Task: estimate the r2SCAN+rVV10 result for the I adatom defect in free-standing monolayer WS2 (2H phase) (remark: not checked against measurements).
Answer: neutral-state formation energy with the I chemical potential set to elemental solid I 0.91 eV

Task: estimate the HSE06 hybrid DFT result for the Sb adatom defect in free-standing monolayer MoS2 (2H phase) (remark: not checked against measurements).
Answer: neutral-state formation energy with the Sb chemical potential set to elemental solid Sb 2.46 eV

Q: What does rev-vdW-DF2 give for substitutional H on the Te site in freestanding 2H-MoTe2 monolayer (remark: its spin or shape changed in this method; not checked against measurements)?
A: The formation energy of the neutral defect relative to gas-phase H2 and solid Te is 1.96 eV.

Task: estimate the r2SCAN+rVV10 result for a free-standing 2H-MoSe2 monolayer with one Mo atom replaced by vanadium and one H atom adsorbed beside it (remark: the same atoms are lower as another defect; not checked against measurements).
Answer: formation energy when neutral (from bcc V, H2 gas and bcc Mo) 0.66 eV